[TASK on r2SCAN geometries] GaN:Sb (P63mc, [Sb] = 1.2×10²¹ cm⁻³, 2.78% of N sites), periodic neutral impurities, r2SCAN lattice of the undoped host, spin-orbit coupling neglected (remark: not checked against measurements): calculated mean energy of the second-lowest impurity band in the gap (above the valence band edge) = 1.16 eV, calculated bottom of the second-lowest impurity band in the gap (above the valence band edge) = 1.02 eV, calculated top of the second-lowest impurity band in the gap (above the valence band edge) = 1.36 eV, filling of the second-lowest impurity band in the gap = 100 %, share on Sb of the second-lowest impurity band in the gap = 37 %, share on Sb's neighbors of the second-lowest impurity band in the gap = 17 %
[r2SCAN on r2SCAN+rVV10 geometries] Mo-site-doped 2H-MoS2 (P63/mmc) with an atomic ratio Ru/(Mo + Ru) of 4.17% (7.7×10²⁰ cm⁻³), bulk layered, fixed cell of the undoped crystal (r2SCAN+rVV10), periodic neutral dopants, C2v site, SOC excluded (remark: not checked against measurements; another form is close in energy, and other methods may prefer it; the valence band edge is ill-defined): calculated mean energy of the second-lowest impurity band in the gap (above the valence band edge) = 0.89 eV, calculated bottom of the second-lowest impurity band in the gap (above the valence band edge) = 0.73 eV, calculated top of the second-lowest impurity band in the gap (above the valence band edge) = 0.97 eV, filling of the second-lowest impurity band in the gap = 0.0 %, share on Ru of the second-lowest impurity band in the gap = 25 %, share on Ru's neighbors of the second-lowest impurity band in the gap = 13 %
[DFT-r2SCAN] In2O3 (cubic, Ia-3) with a substitutional Se content of 4.8×10²⁰/cm³ (1.04% of O lattice sites), periodic neutral impurities, r2SCAN lattice of the undoped host, spin-orbit coupling neglected (remark: not checked against measurements): calculated mean energy of the second-lowest impurity band in the gap (above the valence band edge) = 0.67 eV, calculated bottom of the second-lowest impurity band in the gap (above the valence band edge) = 0.65 eV, calculated top of the second-lowest impurity band in the gap (above the valence band edge) = 0.68 eV, filling of the second-lowest impurity band in the gap = 100 %, share on Se of the second-lowest impurity band in the gap = 29 %, share on Se's neighbors of the second-lowest impurity band in the gap = 7 %